First-principles data

Within r2SCAN meta-GGA, ZnSe (F-43m) with Br on 3.12% of the Se sites (6.9×10²⁰ cm⁻³) (periodic array of neutral dopants, at the undoped r2SCAN lattice) (remark: not checked against measurements) is found to have a Δ_SOC(E_F − E_C) for the undoped host with rigid bands at the same electron concentration n of 0.002 eV.